Relaxed structures from a DFT study of interstitial Na at the Te core of the 30° Shockley partial in ZnTe (F-43m)

They can include metastable forms and reference structures, such as a clean host or a free molecule. Learned potentials proposed many of the starting structures, and made any amorphous part.

The defect in the dipole's cell (NaTe288Zn288, charge +2, net moment 1 μB), relaxed in r2SCAN:
577
Lattice="23.1802 -21.2111 1.0321 21.8721 21.2111 -1.1864 0 0 17.2967" pbc="T T T"
Te 11.882 10.133 -0.54
Zn 29.39 11.063 -0.541
Te 29.388 13.691 -0.511
Te 16.954 6.613 -0.365
Zn 26.934 7.525 -0.413
Te 19.42 10.14 -0.374
Te 26.91 10.16 -0.438
Zn 14.393 11.005 -0.435
Zn 21.917 11.024 -0.377
Te 14.413 13.67 -0.435
Te 21.921 13.672 -0.358
Zn 16.927 14.541 -0.365
Zn 24.417 14.564 -0.396
Zn 24.529 3.98 -0.256
Te 24.46 6.62 -0.344
Zn 19.452 7.492 -0.336
Te 24.455 17.211 -0.326
Zn 19.499 18.097 -0.273
Te 22.06 3.082 -0.226
Zn 22.239 0.441 -0.063
Zn 29.67 0.503 -0.064
Te 12.437 -0.504 0.043
Te 27.24 -0.457 -0.045
Zn 14.869 0.444 -0.017
Te 24.937 -3.978 0.129
Zn 19.904 -3.091 0.108
Te 17.422 -3.976 0.159
Zn 27.431 -3.109 0.162
Te 30.054 -7.494 0.303
Te 32.577 -3.916 0.287
Zn 12.443 -3.153 0.295
Zn 32.561 -6.608 0.388
Zn 10.013 -6.652 0.557
Te 9.98 -4.03 0.595
Te 40.162 -4.012 0.739
Zn 35.115 -3.138 0.651
Zn 5.079 -3.103 0.792
Te 42.826 -0.456 0.889
Te 5.184 -0.445 0.939
Te 35.356 -0.45 0.937
Zn 40.361 0.458 0.948
Zn 2.727 0.468 1.018
Te 40.555 3.101 1.173
Zn 5.507 3.993 1.302
Zn 35.691 4.099 1.322
Te 35.678 6.709 1.387
Zn 33.165 0.732 1.54
Zn 8.097 7.495 1.536
Te 10.71 3.026 1.646
Te 33.182 3.29 1.593
Zn 30.657 7.58 1.602
Te 30.652 10.2 1.604
Te 13.167 6.597 1.708
Te 28.197 6.647 1.744
Te 15.655 10.134 1.736
Zn 25.657 11.038 1.732
Zn 28.148 14.569 1.668
Zn 13.21 3.939 1.783
Zn 28.231 4.016 1.825
Te 20.713 6.614 1.835
Zn 15.674 7.477 1.782
Zn 23.2 7.502 1.816
Te 23.168 10.145 1.784
Zn 18.16 11.011 1.784
Te 18.172 13.665 1.797
Te 25.657 13.68 1.754
Zn 20.676 14.551 1.809
Te 18.312 3.083 1.913
Te 25.788 3.084 1.915
Zn 20.795 3.97 1.924
Te 20.724 17.203 1.879
Zn 23.226 18.106 1.851
Te 23.502 -0.453 2.118
Te 30.968 -0.443 2.126
Zn 11.1 0.402 2.088
Zn 18.533 0.443 2.111
Zn 25.968 0.446 2.097
Te 16.072 -0.455 2.167
Te 26.161 -18.1 2.285
Zn 21.187 -17.205 2.307
Te 21.169 -3.973 2.28
Zn 16.175 -3.101 2.324
Zn 23.657 -3.098 2.274
Te 21.251 -14.562 2.388
Te 28.756 -14.569 2.424
Zn 23.756 -13.677 2.38
Te 23.774 -11.028 2.403
Zn 26.279 -10.158 2.432
Zn 18.782 -10.134 2.428
Te 18.747 -7.495 2.404
Te 26.268 -7.502 2.393
Zn 21.239 -6.618 2.366
Te 13.709 -4.011 2.449
Te 28.731 -3.973 2.351
Zn 31.238 -3.12 2.398
Zn 16.307 -13.64 2.468
Te 31.3 -11.054 2.536
Te 16.287 -11.011 2.5
Zn 13.755 -6.643 2.511
Zn 28.772 -6.64 2.451
Zn 33.808 -10.18 2.636
Te 33.82 -7.503 2.575
Zn 11.281 -10.159 2.654
Te 11.271 -7.536 2.685
Zn 36.34 -6.665 2.753
Te 36.388 -3.994 2.816
Zn 8.792 -3.114 2.813
Te 6.299 -4.003 2.927
Zn 38.923 -3.125 2.904
Te 8.844 -0.487 3.139
Te 39.087 -0.461 3.09
Zn 6.43 0.501 3.097
Zn 36.657 0.509 3.12
Zn 44.067 0.459 3.069
Te 1.48 -0.448 3.164
Zn 39.353 4.022 3.348
Te 6.779 3.116 3.462
Te 36.849 3.129 3.458
Zn 34.431 7.567 3.572
Zn 9.348 3.954 3.707
Te 9.355 6.607 3.714
Te 31.927 6.728 3.747
Zn 31.887 4.125 3.775
Zn 11.879 7.46 3.848
Te 11.881 10.132 3.785
Zn 29.39 11.053 3.782
Te 29.387 13.68 3.812
Zn 26.933 7.52 3.911
Te 19.413 10.135 3.95
Te 26.908 10.155 3.885
Zn 14.39 11.002 3.89
Zn 21.91 11.02 3.947
Te 14.41 13.667 3.889
Zn 24.412 14.56 3.926
Te 14.528 3.068 3.979
Te 29.491 3.119 3.993
Te 16.943 6.607 3.96
Te 24.459 6.617 3.98
Zn 19.442 7.486 3.989
Te 21.916 13.668 3.965
Zn 16.922 14.538 3.959
Te 24.449 17.207 3.995
Zn 19.488 18.093 4.048
Te 22.059 3.08 4.101
Zn 17.024 3.96 4.051
Zn 24.528 3.978 4.069
Te 12.391 -0.501 4.318
Te 19.777 -0.45 4.29
Te 27.238 -0.457 4.281
Zn 22.245 0.44 4.268
Zn 14.825 0.451 4.321
Zn 29.669 0.501 4.261
Zn 19.908 -3.094 4.435
Te 22.407 -18.106 4.461
Zn 24.921 -17.209 4.456
Te 24.997 -14.562 4.54
Te 22.498 -7.498 4.534
Zn 24.996 -6.631 4.544
Te 17.43 -3.981 4.489
Te 24.935 -3.978 4.454
Zn 27.429 -3.109 4.487
Te 17.519 -14.553 4.617
Zn 20.019 -13.666 4.558
Zn 27.511 -13.693 4.591
Te 20.022 -11.023 4.586
Te 27.538 -11.036 4.603
Zn 22.521 -10.146 4.563
Te 30.055 -7.502 4.632
Zn 17.493 -6.621 4.57
Te 32.578 -3.918 4.612
Zn 12.459 -3.126 4.62
Zn 30.05 -10.175 4.692
Zn 15.037 -10.142 4.675
Te 15.009 -7.511 4.665
Zn 32.56 -6.61 4.714
Te 12.545 -11.026 4.793
Zn 10.019 -6.691 4.869
Te 10.011 -4.069 4.919
Zn 35.116 -3.138 4.976
Te 40.154 -4.015 5.062
Zn 5.074 -3.106 5.106
Te 42.8 -0.459 5.209
Te 5.179 -0.449 5.234
Te 35.36 -0.45 5.262
Zn 2.72 0.465 5.34
Zn 40.342 0.459 5.27
Zn 10.165 0.384 5.416
Te 40.548 3.101 5.496
Zn 5.516 3.974 5.629
Zn 35.691 4.098 5.649
Te 35.678 6.707 5.718
Zn 33.168 0.73 5.866
Te 10.6 2.996 5.866
Te 33.183 3.288 5.918
Zn 8.109 7.455 5.884
Zn 30.656 7.573 5.925
Te 30.652 10.191 5.927
Te 13.133 6.536 6.027
Zn 28.13 14.533 5.991
Zn 13.166 3.85 6.093
Zn 28.231 4.013 6.149
Te 28.195 6.642 6.068
Zn 15.64 7.444 6.106
Zn 23.193 7.492 6.14
Te 15.64 10.108 6.06
Te 23.158 10.134 6.107
Zn 18.145 10.995 6.108
Zn 25.647 11.02 6.055
Te 18.162 13.652 6.121
Te 25.639 13.659 6.076
Zn 20.665 14.541 6.131
Te 18.299 3.075 6.234
Te 25.787 3.081 6.24
Zn 20.783 3.962 6.247
Te 20.706 6.606 6.158
Te 20.709 17.194 6.2
Zn 23.209 18.096 6.167
Te 23.503 -0.455 6.448
Te 30.97 -0.444 6.45
Zn 18.507 0.435 6.434
Zn 25.968 0.444 6.424
Te 16.046 -0.461 6.49
Te 26.161 -18.105 6.614
Zn 21.18 -17.203 6.63
Te 21.17 -3.975 6.609
Zn 16.163 -3.104 6.642
Zn 23.657 -3.1 6.601
Te 21.248 -14.56 6.712
Zn 23.752 -13.675 6.702
Te 23.772 -11.027 6.727
Te 18.746 -7.496 6.734
Te 26.267 -7.504 6.718
Zn 21.238 -6.62 6.692
Te 28.731 -3.974 6.675
Zn 31.238 -3.121 6.723
Te 28.76 -14.586 6.76
Zn 16.306 -13.641 6.794
Te 16.286 -11.013 6.828
Zn 26.278 -10.159 6.757
Zn 18.781 -10.134 6.754
Zn 13.753 -6.633 6.833
Zn 28.771 -6.641 6.775
Te 13.7 -4.006 6.784
Te 31.303 -11.081 6.871
Te 33.818 -7.509 6.9
Zn 11.286 -10.182 6.973
Zn 33.804 -10.187 6.96
Te 11.281 -7.565 6.997
Zn 36.337 -6.669 7.078
Te 36.387 -3.997 7.141
Zn 8.764 -3.223 7.104
Te 6.262 -4.046 7.246
Zn 38.921 -3.126 7.23
Te 8.797 -0.621 7.374
Te 39.088 -0.463 7.422
Zn 6.406 0.41 7.429
Zn 36.658 0.507 7.45
Zn 44.035 0.461 7.383
Te 1.439 -0.455 7.466
Zn 39.352 4.021 7.675
Te 6.774 3.038 7.792
Te 36.848 3.127 7.785
Zn 34.429 7.572 7.903
Zn 9.352 3.804 8.044
Zn 31.888 4.125 8.1
Te 9.368 6.504 8.055
Te 31.926 6.728 8.073
Te 11.875 10.112 8.105
Zn 29.383 11.037 8.104
Te 29.379 13.66 8.133
Zn 11.87 7.437 8.164
Zn 26.928 7.511 8.235
Te 26.901 10.144 8.209
Zn 14.385 10.992 8.211
Te 14.407 13.659 8.212
Zn 24.397 14.542 8.247
Te 14.492 3.022 8.299
Te 29.492 3.118 8.318
Te 16.93 6.588 8.279
Te 24.453 6.611 8.304
Zn 19.429 7.472 8.309
Te 19.405 10.123 8.273
Zn 21.902 11.008 8.27
Te 21.903 13.656 8.288
Zn 16.92 14.534 8.283
Te 24.418 17.189 8.314
Te 22.054 3.076 8.422
Zn 16.983 3.934 8.362
Zn 24.523 3.972 8.392
Zn 19.489 18.092 8.376
Te 12.273 -0.539 8.607
Te 19.761 -0.452 8.614
Te 27.242 -0.458 8.606
Zn 14.698 0.362 8.623
Zn 22.233 0.436 8.592
Zn 29.672 0.501 8.585
Te 22.398 -18.106 8.784
Zn 24.911 -17.207 8.773
Te 17.42 -3.978 8.816
Te 24.936 -3.979 8.779
Zn 19.9 -3.095 8.761
Zn 27.43 -3.11 8.811
Te 17.519 -14.554 8.943
Te 24.992 -14.562 8.863
Zn 20.018 -13.667 8.883
Zn 27.508 -13.697 8.914
Te 20.022 -11.025 8.911
Te 27.537 -11.04 8.928
Zn 22.521 -10.147 8.888
Te 22.498 -7.5 8.859
Zn 17.487 -6.618 8.897
Zn 24.996 -6.631 8.868
Te 32.577 -3.92 8.936
Zn 30.049 -10.177 9.012
Zn 15.033 -10.138 9.001
Te 15.001 -7.507 8.993
Te 30.054 -7.505 8.955
Zn 32.559 -6.613 9.037
Zn 12.465 -3.095 8.975
Te 12.539 -11.019 9.129
Zn 10.02 -6.744 9.176
Te 10.03 -4.141 9.202
Zn 35.115 -3.14 9.301
Te 40.154 -4.018 9.388
Zn 5.04 -3.146 9.425
Te 5.055 -0.481 9.511
Te 42.812 -0.459 9.547
Te 35.359 -0.452 9.588
Zn 2.626 0.472 9.648
Zn 40.351 0.456 9.601
Te 40.549 3.099 9.822
Zn 5.495 3.961 9.908
Zn 35.691 4.099 9.975
Te 35.677 6.709 10.045
Zn 33.168 0.73 10.192
Te 33.183 3.288 10.244
Zn 8.11 7.445 10.179
Te 10.715 2.983 10.288
Zn 30.655 7.575 10.251
Te 30.649 10.193 10.255
Zn 28.123 14.526 10.308
Zn 13.211 3.925 10.418
Te 13.161 6.583 10.351
Te 28.195 6.643 10.393
Zn 15.668 7.467 10.428
Te 15.65 10.124 10.384
Te 23.156 10.131 10.43
Zn 18.154 11.004 10.432
Zn 25.644 11.017 10.378
Te 18.167 13.659 10.446
Te 25.633 13.655 10.398
Te 18.29 3.073 10.547
Zn 28.23 4.013 10.474
Te 20.701 6.603 10.48
Zn 23.189 7.489 10.463
Zn 20.67 14.545 10.458
Te 20.716 17.197 10.528
Zn 23.217 18.097 10.499
Te 25.786 3.082 10.563
Zn 20.777 3.958 10.566
Zn 11.135 0.348 10.745
Zn 25.968 0.445 10.746
Te 16.015 -0.465 10.798
Te 23.504 -0.455 10.767
Te 30.97 -0.444 10.775
Zn 18.483 0.434 10.754
Te 26.143 -18.108 10.938
Te 21.169 -3.976 10.931
Zn 23.656 -3.1 10.924
Te 8.696 -0.651 10.921
Zn 21.18 -17.204 10.958
Te 21.247 -14.561 11.037
Zn 23.751 -13.676 11.028
Te 26.267 -7.503 11.041
Zn 21.238 -6.62 11.016
Te 28.731 -3.975 11
Zn 16.164 -3.101 10.978
Zn 31.238 -3.121 11.047
Te 28.758 -14.602 11.081
Zn 16.306 -13.641 11.119
Te 23.772 -11.028 11.051
Zn 26.277 -10.158 11.079
Zn 18.78 -10.135 11.078
Te 18.746 -7.496 11.056
Zn 28.772 -6.642 11.098
Te 13.701 -4.018 11.115
Te 31.303 -11.092 11.187
Te 16.285 -11.013 11.152
Te 33.818 -7.515 11.222
Zn 13.745 -6.648 11.167
Zn 11.279 -10.166 11.312
Zn 33.805 -10.194 11.28
Te 11.263 -7.545 11.345
Zn 8.743 -3.23 11.329
Zn 36.337 -6.671 11.4
Te 36.387 -3.999 11.465
Te 6.25 -4.052 11.559
Zn 38.923 -3.128 11.555
Zn 6.355 0.421 11.601
Te 39.089 -0.465 11.748
Zn 44.057 0.457 11.727
Te 1.468 -0.455 11.826
Zn 36.659 0.506 11.774
Zn 39.353 4.02 11.999
Te 6.801 3.073 12.105
Te 36.849 3.126 12.109
Zn 34.428 7.576 12.229
Zn 9.414 3.939 12.346
Zn 31.888 4.127 12.425
Te 9.374 6.58 12.388
Te 31.926 6.731 12.399
Te 11.883 10.13 12.433
Zn 29.389 11.057 12.43
Zn 11.898 7.461 12.493
Te 26.907 10.155 12.533
Zn 14.394 11.003 12.536
Te 14.412 13.667 12.537
Te 29.379 13.685 12.459
Te 14.527 3.061 12.624
Te 29.492 3.12 12.642
Te 16.944 6.602 12.606
Te 24.457 6.616 12.627
Zn 19.443 7.484 12.636
Zn 26.931 7.52 12.559
Te 19.414 10.134 12.598
Zn 21.911 11.019 12.596
Te 21.917 13.668 12.613
Zn 16.925 14.538 12.609
Zn 24.413 14.559 12.574
Te 24.451 17.209 12.641
Te 22.054 3.079 12.743
Zn 17.024 3.952 12.693
Zn 24.524 3.977 12.715
Zn 19.495 18.093 12.703
Te 19.766 -0.452 12.922
Te 27.24 -0.457 12.929
Zn 14.751 0.424 12.936
Zn 22.237 0.439 12.909
Zn 29.671 0.502 12.909
Te 12.275 -0.479 13.03
Te 22.404 -18.107 13.11
Zn 24.915 -17.206 13.109
Te 17.426 -3.982 13.14
Te 24.936 -3.978 13.102
Zn 19.905 -3.094 13.084
Zn 27.43 -3.108 13.134
Te 24.993 -14.561 13.188
Zn 20.018 -13.667 13.208
Zn 27.508 -13.696 13.235
Te 20.023 -11.025 13.235
Te 27.537 -11.04 13.247
Zn 22.521 -10.146 13.212
Te 22.499 -7.499 13.182
Zn 17.491 -6.622 13.22
Zn 24.996 -6.629 13.191
Te 17.519 -14.555 13.267
Zn 30.052 -10.183 13.332
Zn 15.035 -10.144 13.327
Te 15.005 -7.513 13.319
Te 30.056 -7.509 13.276
Te 32.577 -3.921 13.26
Zn 12.426 -3.124 13.25
Zn 32.56 -6.614 13.359
Te 12.539 -11.015 13.457
Zn 9.996 -6.642 13.504
Te 9.957 -4.008 13.521
Zn 35.116 -3.141 13.624
Na 8.604 0.892 13.566
Te 40.159 -4.015 13.713
Zn 5.079 -3.115 13.753
Te 35.359 -0.451 13.912
Te 42.813 -0.46 13.875
Te 5.237 -0.448 13.864
Zn 40.352 0.457 13.927
Zn 2.759 0.465 13.971
Te 40.551 3.1 14.146
Zn 5.525 3.977 14.278
Zn 35.692 4.099 14.298
Te 35.679 6.708 14.367
Zn 33.168 0.731 14.516
Zn 8.107 7.467 14.537
Te 10.731 3.034 14.641
Te 33.183 3.289 14.568
Zn 30.656 7.584 14.575
Te 30.65 10.205 14.578
Zn 28.136 14.556 14.64
Te 13.167 6.591 14.684
Te 28.196 6.649 14.717
Te 15.655 10.132 14.709
Zn 25.653 11.031 14.703
Te 25.648 13.671 14.726
Zn 13.274 3.938 14.761
Zn 28.231 4.018 14.797
Te 20.712 6.611 14.805
Zn 15.677 7.476 14.755
Zn 23.198 7.498 14.788
Te 23.165 10.141 14.755
Zn 18.161 11.01 14.757
Te 18.175 13.665 14.77
Zn 20.679 14.552 14.782
Zn 23.234 18.107 14.823
Te 18.308 3.081 14.879
Te 25.787 3.085 14.887
Zn 20.793 3.966 14.893
Te 20.73 17.204 14.852
Te 16.043 -0.455 15.101
Te 23.503 -0.453 15.089
Te 30.97 -0.443 15.098
Zn 18.512 0.441 15.064
Zn 25.968 0.447 15.069
Zn 23.659 -3.098 15.248
Zn 11.112 0.386 15.239
Te 26.174 -18.104 15.257
Zn 21.182 -17.205 15.282
Zn 21.24 -6.619 15.34
Te 21.172 -3.974 15.255
Te 28.731 -3.973 15.321
Zn 16.161 -3.098 15.291
Te 21.248 -14.562 15.361
Te 28.763 -14.584 15.4
Zn 23.751 -13.674 15.352
Zn 16.308 -13.643 15.444
Te 23.773 -11.026 15.374
Zn 26.277 -10.156 15.4
Zn 18.783 -10.136 15.403
Te 18.749 -7.497 15.38
Te 26.268 -7.501 15.363
Zn 28.772 -6.639 15.417
Te 13.686 -3.998 15.41
Zn 31.238 -3.121 15.37
Te 31.304 -11.075 15.515
Te 16.289 -11.015 15.477
Te 33.82 -7.506 15.547
Zn 13.741 -6.635 15.478
Zn 33.807 -10.182 15.608
Zn 11.273 -10.134 15.626
Te 11.25 -7.505 15.653
Zn 36.34 -6.666 15.725
Zn 8.752 -3.131 15.727
Te 36.389 -3.995 15.789
Te 6.273 -4.02 15.897
Zn 38.924 -3.126 15.879
Zn 44.087 0.457 16.036
Te 39.089 -0.463 16.071
Te 1.508 -0.446 16.126
Zn 6.45 0.451 16.108
Zn 36.659 0.506 16.097
Te 8.837 -0.577 16.184
Zn 39.355 4.02 16.323
Te 6.796 3.088 16.446
Te 36.851 3.126 16.432
Zn 34.427 7.582 16.545
Zn 9.376 3.882 16.737
Zn 31.887 4.129 16.748
Te 9.37 6.56 16.714
Te 31.926 6.733 16.72
Zn 11.882 7.463 16.825
Te 14.546 3.072 16.971
Te 29.492 3.121 16.965
Zn 17.04 3.966 17.024
Te 19.767 -0.447 17.248
Te 22.412 -18.107 17.43
Zn 24.924 -17.209 17.424
Te 24.995 -14.561 17.508
Zn 20.021 -13.668 17.532
Zn 22.523 -10.146 17.537
Te 22.501 -7.499 17.507
Zn 17.489 -6.618 17.54
Zn 24.998 -6.63 17.516
Te 17.522 -14.555 17.591
Zn 27.506 -13.687 17.555
Te 20.025 -11.025 17.559
Te 27.536 -11.031 17.569
Zn 15.034 -10.137 17.645
Te 15.002 -7.505 17.631
Zn 30.046 -10.162 17.654
Te 12.537 -11.007 17.766
